Calculated properties

| Formula | Symmetry | Method | Result |
|---|---|---|---|
| orthorhombic HfSiC2 | #26 | RPA@r2SCAN | formation energy from the elements -0.21 eV per atom |
| double perovskite Ba2LiO6I | - | GGA-PBEsol | Hill shear modulus 47.44 GPa; VRH-averaged elastic modulus E 120.5 GPa; elastic stiffness coefficient c11 125.5 GPa; elastic stiffness coefficient c12 68.29 GPa; elastic stiffness coefficient c44 66.62 GPa; Poisson's ratio (Voigt–Reuss–Hill average) 0.270 |